Computed values

zincblende MgSe / PET-MAD-S 1.6+D3(BJ) (machine-learned potential) / V/N 25.9 Å3/atom
Mg3RhGa2 in Immm, #71, uniaxially strained by -1% along [100] / HSE06 (remark: doubtful: it relaxed to a cell whose proportions differ from the given one's by over 8%) / V/N 18.0 Å3/atom
AgHg2InSe3S in Cm, #8 / MACE-MPA-0+D3(BJ) (machine-learned potential) / V/N 27.7 Å3/atom
KTaAs2 in I-42d, #122, biaxial ε_∥ = +1.6%, (001) plane / PBEsol / V/N 33.4 Å3/atom